Simulation summary

Formula	Space group	Theory	Remark	Maximum first-shell bond length around uranium [angstrom]
UPt	Cmcm	GGA-PBEsol	doubtful: a label or description may not fit the structure that was computed	2.976